First-principles data

Task: estimate the vdW-DF-cx result for Si2Te in Pmmn, no. 59.
Answer: isolated-layer ionization energy IE (work function if metallic) 4.01 eV, vacuum level difference across the freestanding monolayer 0.00 eV, calculated ΔE_g (free-standing 1L − bulk) 0.00 eV, areal magnetization of an isolated monolayer 0 μB per nm² and exfoliation energy 33.3 meV/Å^2

Q: What does optB86b-vdW give for Ge2Se in Cmcm, no. 63?
A: The isolated-layer ionization energy IE (work function if metallic) is 4.93 eV, the vacuum level difference across the freestanding monolayer is 0.00 eV, the calculated ΔE_g (free-standing 1L − bulk) is 0.00 eV, the areal magnetization of an isolated monolayer is 0 μB per nm² and the exfoliation energy is 24.7 meV/Å^2.

Q: What does r2SCAN+D4 give for 1T-HfTe2 in P-3m1?
A: The isolated-layer ionization energy IE (work function if metallic) is 4.81 eV, the vacuum level difference across the freestanding monolayer is 0.00 eV, the calculated ΔE_g (free-standing 1L − bulk) is 0.00 eV, the areal magnetization of an isolated monolayer is 0 μB per nm² and the exfoliation energy is 15.0 meV/Å^2.